Simulation summary

transition-state theory on optB88-vdW//r²SCAN+rVV10 gives (cyclopentadienyl)tris(dimethylamido)hafnium adsorbed on a full inhibitor layer of ethanol (bound by EtOH → C2H5O* + ½ H2; 6.7 per nm²), less one molecule per cell, on bare W(110) slab (A = 1.48 nm² per cell) (remark: not checked against measurements; its electronic state is in doubt; the reference layer relaxed to a lower form; with estimated vibrations) an Arrhenius Ea for molecular desorption at 250 °C of 0.88 eV, a log10 of the first-order rate constant for molecular desorption in s⁻¹ at 150 °C of 8.6, a log10 of the first-order rate constant for molecular desorption in s⁻¹ at 250 °C of 10.6 and a log10 of the first-order rate constant for molecular desorption in s⁻¹ at 350 °C of 12.0.
transition-state theory on r²SCAN+rVV10 gives tricarbonyl(trimethylenemethane)ruthenium adsorbed on Ru(0001)-(2×2)-O (0.25 ML, hcp sites) (A = 1.01 nm² per cell) (remark: not checked against measurements) an Arrhenius Ea for molecular desorption at 250 °C of 3.36 eV, a log10 of the prefactor of molecular desorption in s⁻¹ at 250 °C of 20.7, a log10 of the first-order rate constant for molecular desorption in s⁻¹ at 150 °C of -19.3, a log10 of the first-order rate constant for molecular desorption in s⁻¹ at 250 °C of -11.6, a log10 of the first-order rate constant for molecular desorption in s⁻¹ at 350 °C of -6.4 and a log10 of the first-order rate constant for molecular desorption in s⁻¹ at 450 °C of -2.7.
transition-state theory on ωB97M-V//r²SCAN+rVV10 gives dicarbonyl(methylcyclopentadienyl)(nitrosyl)molybdenum adsorbed on a full inhibitor layer of acetic acid (bound by AcOH + OH* → C2H3O2* + H2O; 5.4 per nm²) on amorphous Al2O3 with 7.2 OH per nm² (1.11 nm² cell) (remark: not checked against measurements; one patch of a glass that a learned potential made; the reference layer relaxed to a lower form; the slab has a lower form; with estimated vibrations) an Arrhenius Ea for molecular desorption at 250 °C of 0.65 eV, a log10 of the first-order rate constant for molecular desorption in s⁻¹ at 150 °C of 10.1, a log10 of the first-order rate constant for molecular desorption in s⁻¹ at 250 °C of 11.6 and a log10 of the first-order rate constant for molecular desorption in s⁻¹ at 350 °C of 12.6.
transition-state theory on HSE06-D3(BJ)//r²SCAN+rVV10 gives (ethylcyclopentadienyl)(pyrrolyl)ruthenium adsorbed on a-SiO₂ with a surface OH coverage of 4.1 per nm² (A = 1.45 nm² per cell) (remark: not checked against measurements; one patch of a glass that a learned potential made; the slab has a lower form) an Arrhenius Ea for molecular desorption at 250 °C of 1.54 eV, a log10 of the first-order rate constant for molecular desorption in s⁻¹ at 150 °C of 0.4, a log10 of the first-order rate constant for molecular desorption in s⁻¹ at 250 °C of 3.9, a log10 of the first-order rate constant for molecular desorption in s⁻¹ at 350 °C of 6.3 and a log10 of the first-order rate constant for molecular desorption in s⁻¹ at 450 °C of 8.0.